DFT results

| crystal | system | functional | remark | harmonic wavenumber [cm-1] |
|---|---|---|---|---|
| α-cristobalite SiO$_2$(101) with a single-silanol density of 4.9 nm⁻² | band of the symmetric C-H stretch of CH2 bonded to C and O (the lower in wavenumber of 2 such; one mode per cell) at the reacting site after the step O-HfCl3* + glycol → O-HfCl2(OCH2CH2OH)* + HCl (earlier: HfCl4 binds at O-H and loses Cl as HCl), cell covering 1.6 square nanometres | rev-vdW-DF2 | such values missed their lab check in r2SCAN+rVV10; the product may have lower forms | 2915 |